Computed values

Formula & System & Functional & Remark & Result \\
\hline
Ru(0001)-p(2×2)-O (θ = 1/4, hcp sites) & C atom (bonded to 2 H and 2 C) of intact adsorbed Si(nPr)(OMe)3, coverage 0.57 per nm² & RPBE ΔSCF on r2SCAN+rVV10 geometries & its lab check passed, but had no case like this & core-level C 1s binding energy (from the Fermi level, calibrated to one measured line) 284.68 eV \\
clean β-Si3N4(0001) surface & C atom (bonded to H and C, and to Si of the surface) of intact adsorbed dicobalt hexacarbonyl tert-butylacetylene, coverage 0.67 per nm² & PBEsol ΔSCF on r2SCAN+rVV10 geometries & its lab check passed, but had no case like this; the surface is metastable, as it has a lower form; partly dissociated, with a bond stretched by over 18%; at best metastable, as a reacted form is lower; a bond of the surface opens & core-level C 1s binding energy (from the vacuum level of the adsorbate-free surface, calibrated to one measured line) 288.03 eV \\